DFT results

At the DFT (r2SCAN) level, Li2Gd2InSn intermetallic [P-6m2, hexagonal] shows a modulus of elasticity in shear of 32.2 GPa and an elastic modulus of 79 GPa. At the DFT (r2SCAN) level, cesium zinc manganese fluoride (CsZnMnF6) [Imma, orthorhombic] shows a modulus of elasticity in shear of 27 GPa and an elastic modulus of 70 GPa.